First-principles data

According to r²SCAN+rVV10 shifted to the HSE06 gap, MgIn4S7 (P-3m1) has a calculated optical absorption onset relative to E$_{g}$ of 0.44 eV, an E$_{onset}$ (direct absorption, α = 10/μm) of 3.27 eV, a 589 nm absorption coefficient due to k-conserving transitions of 0.68 per μm and an ideal PCE at 0.5 μm absorber thickness (direct transitions only) of 14.8 %.